1. melilite-type Ba₂CuGe₂O₇: HSE06 (remark: doubtful) calculated largest spacing between adjacent energy levels near the Fermi level 3.644 eV
2. lithium niobite (LiNbO₂): HSE06 calculated largest spacing between adjacent energy levels near the Fermi level 2.679 eV, calculated E_gap (HOMO-LUMO) 2.443 eV
3. Ca2SbAt (R-3m), neutral At vacancy, 28-atom cell: HSE06 calculated largest spacing between adjacent energy levels near the Fermi level 0.624 eV, calculated E_gap (HOMO-LUMO) 0.426 eV, total magnetization of the cell 1 Bohr magnetons, maximum site-projected spin moment 0.012 Bohr magnetons
4. MgCdHg2Te4 (I-42m): LDA calculated largest spacing between adjacent energy levels near the Fermi level 0.306 eV, calculated E_gap (HOMO-LUMO) 0.306 eV
5. InGa2Al5P8 (Pm), neutral P vacancy (site 6 of 8), 32-atom cell: WC (remark: doubtful: the moment doesn't fit the electron count, so bands are partly filled on this k-mesh) calculated largest spacing between adjacent energy levels near the Fermi level 0.428 eV, calculated E_gap (HOMO-LUMO) 0.000 eV
6. triclinic In₄Al₃AsSb₆ (P1): M05-2X calculated largest spacing between adjacent energy levels near the Fermi level 2.829 eV, calculated E_gap (HOMO-LUMO) 2.829 eV
7. Hg₂Sb₂O₇ pyrochlore, V_O× defect (4-fold site), 44-atom cell: HSE06 calculated largest spacing between adjacent energy levels near the Fermi level 1.878 eV, calculated E_gap (HOMO-LUMO) 1.878 eV
8. trigonal Mg₃Zn₅S₇Se (P3m1): HSE06 calculated largest spacing between adjacent energy levels near the Fermi level 2.917 eV, calculated E_gap (HOMO-LUMO) 2.917 eV